Calculated properties

DFT-r2SCAN run on Mn2Pd4SiGe (Amm2, no. 38), magnetic moments reversed on every other (100) plane finished: net magnetic moment μ = 0.01 μ_B/atom
DFT-PBEsol run on Mn4Fe3Pt (Fmmm, no. 69), constrained to the Mn4Fe3Ni lattice finished: net magnetic moment μ = 1.59 μ_B/atom
TM run on MnO4 (P2/m, no. 10), magnetic moments reversed on every other (100) plane finished: net magnetic moment μ = 0.00 μ_B/atom
rev-vdW-DF2 run on HfV2SnS8 (P2/m, no. 10), ferromagnetic finished: net magnetic moment μ = 0.15 μ_B/atom
PBEsol+SOC run on AlFeO3 (R3c) (remark: not the ground state) finished: net magnetic moment μ = 1.00 μ_B/atom [expt.: AlFeO3 (orthorhombic, Pna21): saturation moment per atom 0.08 μB (powder, approximate, spontaneous magnetization per Fe)]
DFT-PBEsol run on HfFe2B2 (I4/mmm), +1.5% biaxial strain in the (001) plane finished: net magnetic moment μ = 0.00 μ_B/atom
HSE12 run on Cu2CrSe4 (Ama2, no. 40) finished: net magnetic moment μ = 0.05 μ_B/atom
HLE17 run on LaCoSi2 (Cmcm) finished: net magnetic moment μ = 0.15 μ_B/atom
DFT-r2SCAN run on GeMnSe4 (C2/m, no. 12) finished: net magnetic moment μ = 0.47 μ_B/atom
DFT-PBEsol run on Zr2PdMn3Al2 (P3m1, no. 156) finished: net magnetic moment μ = 0.93 μ_B/atom
DFT-PBEsol run on LaFeO3 (Pnma, no. 62) finished: net magnetic moment μ = 0.58 μ_B/atom [expt.: saturation moment per atom 0.0088 μB (orthorhombic perovskite, single crystal, in a saturating field, weak ferromagnetic moment of canted antiferromagnet, bulk)]
DFT-r2SCAN run on Rb2MoWCl12 (R-3m, no. 166), biaxial ε_∥ = +3%, (0001) plane finished: net magnetic moment μ = 0.12 μ_B/atom
DFT-PBEsol run on TiCoNi2 (P4/mmm, no. 123) finished: net magnetic moment μ = 0.18 μ_B/atom
DFT-PBEsol run on CoAl6 (R-3m, no. 166), magnetic moments reversed on every other (11-20) plane finished: net magnetic moment μ = 0.00 μ_B/atom
DFT (LDA) run on CrPt4Ni3 (I4/mmm), -1.2% uniaxial strain along [001] finished: net magnetic moment μ = 0.35 μ_B/atom
DFT-r2SCAN run on Y2TiPd6 (P6/mmm, no. 191), constrained to the Y2TiCu6 lattice finished: net magnetic moment μ = 0.11 μ_B/atom